conversion of adsorbed MoO₂Br₂ and adsorbed silicon into adsorbed MoO₂Br and adsorbed SiBr on Mo(110) by rev-vdW-DF2 (remark: this method puts whole depositions too far uphill) => ΔE of reaction with adsorbates at infinite separation 0.83 eV
reaction Ru(Cp)* → Ru* + (Cp)* on Ru(0001) by RPBE//rev-vdW-DF2 (remark: this method puts whole depositions too far uphill) => ΔE of reaction with adsorbates at infinite separation 0.59 eV